Task: estimate the DLPNO-CCSD(T)/CBS//B3LYP-D4 plus ωB97M-V/SMD solvation with no outer waters result for the aqueous ligand exchange reaction [SiO$_2$(OH)$_2$]²⁻ + C$_6$H$_8$O$_7$ → [Si(C$_6$H$_5$O$_7$)(OH)$_3$]²⁻ + H$_2$O (ligand, in any protonation state: citrate) (remark: not checked against measurements, and ωB97M-V/SMD's mean absolute error on binding constants is 8.1 log units).
Answer: decadic logarithm of K$_{eq}$ at 25 °C 27.4

Q: What does r2SCAN+rVV10 give for an adsorbed Ir monomer on fully Cl-capped Si(111) (one Cl per topmost Si) (remark: this method missed its lab check on metal adatoms; it lies within the top layers, so is no ordinary adatom; may depend on the cell and k-mesh)?
A: The adsorption energy relative to the free atom (negative = bound) is -5.710 eV.